Simulation summary

Compound & Symmetry & Case & Method & Remark & Result \\
\hline
the reaction Cu(P(CH3)3)(Cp)* → Cu(Cp)* + P(CH3)3* on Al-terminated θ-CuAl2(001) precovered with 3.3 (Cp) per nm² & - & 1.83 nm² cell & r2SCAN+rVV10//rev-vdW-DF2 & the same calculation in rev-vdW-DF2 missed its lab check on clean surfaces' barriers; the barrier may be far too high, as the path may not begin at the reactant's lowest pose; the layer rearranges into a higher form than its reference, and a lower one may exist; the search may have missed a lower arrangement of the layer & activation barrier from the adsorbed reactant 1.33 eV; energy of the transition state relative to the gas-phase reactant 0.62 eV \\
atomic N on the stepped Rh(211) surface & - & the most weakly bound atom of an adsorbed layer of 5.6 N atoms/nm² (4 per cell), with the others left on the surface, most stable site & rev-vdW-DF2 & metastable, as a structure with two adatoms bonded lies lower & height of N above the clean surface's top atoms 0.09 Å; distance from N to the nearest Rh 2.02 Å; distance from N to the nearest other N of the layer 3.83 Å; Bader charge of N -0.78 e \\
saturated AlN(10$\bar{1}$0) with one Al–OH bond per topmost Al and one N–H bond per topmost N & - & band of the Al-O stretch of OH bonded to Al (2 modes per cell) at the reacting site after the step O-H* + HfCl4 → O-HfCl3* + HCl, 0.9 nm² cell & HSE06-D3(BJ) & the product may have lower forms & mean length of the stretching bonds 1.719 Å \\
β-Si$_{3}$N$_{4}$ & P6$_{3}$/m, No. 176 & Cd atom occupying a Si lattice site, charge -1, spin 1/2, about Cs symmetry, nucleus: Cd with 4 N at 2.04 to 2.14 Å, part of the defect, 2.14 Å from the atom with the most spin & DD-PBE0 on HSE06 geometries & the isotropic part lacks core polarization & isotropic ¹¹¹Cd hyperfine coupling a 65.1 MHz; axial ¹¹¹Cd hyperfine coupling b (A∥ = a + 2b) 4.49 MHz \\
single In adatom at a square-microfacet (A-type) step on the Ru(0001) surface & - & - & transition-state theory on r2SCAN+rVV10 with PBEsol's prefactor & this method missed its lab check on barriers; the slab's magnetism may be an artefact; only a scale, as the barrier is under 3 kT & rate per path of hopping on the terrace (100 °C) 7.1e+10 s⁻¹; rate per path of hopping on the terrace (250 °C) 1.6e+11 s⁻¹; rate per path of hopping on the terrace (400 °C) 2.5e+11 s⁻¹ \\
amorphous InGaZnO4 & - & reaction Ga-O + H2O → Ga-OH + H-O of one molecule with one Ga-O bond, mean over 3 typical bonds & r2SCAN+rVV10 & this method missed its lab check on reaction energies; a learned potential made the glass; the search is unsure in glasses with a metal; many such bonds gave no path; at some sites the attacked bond doesn't fully break; at some sites it includes a lasting rearrangement of the glass & reaction energy (from the free gas and the empty glass, negative if favourable) 0.48 eV \\
monoclinic HfO$_{2}$ & P2$_{1}$/c, No. 14 & defect pair of a La atom occupying a Hf lattice site and a N atom occupying an O lattice site, charge -1, spin 1/2, on the O site with 4 Hf at a mean 2.20 Å, about C1 symmetry, nucleus: O with 4 Hf at 2.11 to 2.32 Å, 2.58 Å from the atom with the most spin & PBEsol on HSE06 geometries & this charge is never the stable one & isotropic ¹⁷O hyperfine coupling a -13.3 MHz; axial ¹⁷O hyperfine coupling b (A∥ = a + 2b) -7.10 MHz; quadrupole coupling eQVzz/h of ¹⁷O -0.82 MHz; net spin on the atom (in its Voronoi cell) 0.044 electrons \\
the reaction SiBr3CH3* → SiBr2CH3* + Br* on Si/Ti-terminated C54-TiSi2(131) (axes a < b < c) & - & - & rev-vdW-DF2 & not checked against measurements & reaction energy (each species adsorbed separately) -2.37 eV \\
orthorhombic Si$_{2}$N$_{2}$O & Cmc2$_{1}$, No. 36 & defect pair of a B atom occupying a Si lattice site and an O antisite on the N site, charge -1, spin 1/2, about C1 symmetry, nucleus: O with 2 Si at 1.62 to 1.63 Å, part of the defect, 2.8 Å from the atom with the most spin & r2SCAN on HSE06 geometries & this charge is never the stable one & quadrupole coupling eQVzz/h of ¹⁷O -5.01 MHz; net spin on the atom (in its Voronoi cell) 0.002 electrons \\
amorphous InGaZnO_x (In/Ga/Zn molar ratio 1/4/1) & - & O atom (bonded to 1 In and 2 Ga; 3.75 Å from the defect) at an O vacancy holding one H (charge -1; as H on metal; the missing O was bonded to 1 In, 1 Ga and 1 Zn; nearest metals Ga at 1.5 Å, In at 1.8 Å, Zn at 2.3 Å, In at 3.4 Å and Ga at 3.6 Å) & LAK on r2SCAN geometries & such values missed their lab check; a learned potential made the glass; metals trap two of the electrons, and in HSE06 such forms are almost never as stable as charge +1 & quadrupole coupling C_Q of ¹⁷O 5.46 MHz \\
Si(OEt)4 adsorbed on bare In0.5Ga0.5As(110) & - & coverage 0.51 per nm², intact & RPBE-D3//r2SCAN+rVV10 & the same calculation in r2SCAN+rVV10 missed its lab check; the alloy is an ordered stand-in & adsorption energy (negative if bound) -0.98 eV \\
HCl cleavage of the Ti-N bond in Ti(NH$_{2}$)$_{3}$-NHTi(NH$_{2}$)$_{3}$, a cluster model of N-rich Ti nitride, in aqueous solution & - & 3 further explicit waters, etchant at 1 mol/L, its parts already together, direct path with no adduct & ωB97M-V/C-PCM//B3LYP-D4 & this method missed its lab check; includes the metal's uptake of water; the metal may hold too few waters; forms with a further bridge, which can be much lower, were left out & Gibbs energy of the reactant complex relative to the separated reactants (25 °C) -433.4 kJ/mol; Gibbs energy of the transition state relative to the separated reactants (Ti-N breaks, 25 °C) -365.6 kJ/mol; Gibbs energy of the product complex relative to the separated reactants (25 °C) -386.8 kJ/mol \\